Crystal  System  Theory  Remark  Result
H-covered Si(100)-(2×1) at 1 ML (one H per dimer atom)  reaction Si-H* + Si2Cl6 → Si-Si(SiCl3)Cl2* + HCl (ligand exchange on a hydrogen-ended surface; SiCl3 = trichlorosilyl), lateral cell area of 1.18 nm²  transition-state theory on rev-vdW-DF2//r2SCAN+rVV10  not checked against measurements  log₁₀ of the first-order rate constant for reaction from the adsorbed state, in s⁻¹, at 300 °C -1.6; log₁₀ of the first-order rate constant for reaction from the adsorbed state, in s⁻¹, at 400 °C 0.6
α-quartz SiO2(10-10) with 7.6 vicinal silanols per nm²  etch step (*O)3SiF + HF(g) + H2O(g) → (*O)2SiF2 + *OH + H2O(g) (HF breaking the Si-O back bond, with H2O as the proton's relay), A = 1.31 nm² per surface cell  transition-state theory on r2SCAN+rVV10  this method missed its lab check on barriers; a higher saddle may lie on the way; a lower path may exist; the reference surface relaxed to a lower form  log10 of the first-order rate constant in s⁻¹ for reaction of the adsorbed reactant at 25 °C -15.2; log10 of the first-order rate constant in s⁻¹ for reaction of the adsorbed reactant at 250 °C -3.9; log10 of the first-order rate constant in s⁻¹ for reaction of the adsorbed reactant at 600 °C 2.1